Calculated properties

With PBEsol, we obtain for rhombohedral Hf5Al2N3 [R-3m] a ΔEf of -1.31 eV atom⁻¹. With PBEsol, we obtain for orthorhombic ordered Ba0.5Sr0.5AgP0.5Sb0.5 [Imm2] a ΔEf of -0.74 eV atom⁻¹. Calculations on rhombohedral Fe4CoSn2 [R-3m] (under an applied pressure of 3 GPa) with PBEsol yield a volume per atom of 13.1 Å3/atom. With r2SCAN, we obtain for MgYNi4 [F-43m] (+2% uniaxial strain along [110], other dimensions held) a D(E) averaged from about 0.2 eV below to about 0.2 eV above EF of 0.775 states/eV per atom, an E_strained − E_unstrained of 3.414 meV/atom and a stress along the uniaxial loading direction (positive for tension) of 4.098 GPa. Calculations on NiAs-type PtSb with r2SCAN yield an elastic-constant Debye temperature TD of 199.8 K. With EAM (force field), we obtain for trigonal Ag2NiAl3 [P3m1] (remark: doubtful: it relaxed to a cell whose proportions differ from the given one's by over 8%) a VRH shear modulus G of 31.07 GPa, a Hill-averaged Young's modulus of 84.72 GPa, a stiffness matrix element C11 of 167.3 GPa, a stiffness matrix element C12 of 95.16 GPa, a stiffness matrix element C13 of 69.44 GPa and a stiffness matrix element C33 of 139.1 GPa. With v2-sregTM, we obtain for tetragonal K2CN2 [I4/mmm] an average electron effective mass of 0.71 m₀. With r2SCAN, we obtain for orthorhombic PtCuF4 [Immm] (+1.5% [100] uniaxial strain) a unit-cell edge length a of 2.953 Å, a length of lattice vector b of 6.971 Å, a length of lattice vector c of 7.749 Å, a calculated density of 6.966 g/cm³, an average nearest-neighbour interatomic distance of 1.941 Å and a minimum distance from Pt to its nearest neighbors of 1.976 Å. With HSE06, we obtain for CoNi5 [P4/mmm] (remark: doubtful: it includes the strain energy of another functional's geometry) a ΔEf of -0.04 eV atom⁻¹. With r²SCAN+D3(BJ), we obtain for triclinic C10H8Br2Cl2N2Pd [P-1] (under an applied pressure of 0.5 GPa) a calculated minimum direct band gap of 2.795 eV. With r2SCAN, we obtain for tetragonal HfV2WO10 [P4] (under an applied pressure of 7.5 GPa) a median optical excitation energy of 5.832 eV. Calculations on orthorhombic Zr2Te [Cmcm] ((010) plane strained biaxially by +3%) with r2SCAN yield a unit-cell edge length a of 3.849 Å, a length of lattice vector b of 14.27 Å, a length of lattice vector c of 5.076 Å, a calculated density of 7.389 g/cm³, an average nearest-neighbour interatomic distance of 3.011 Å and a minimum distance from Zr to its nearest neighbors of 2.986 Å.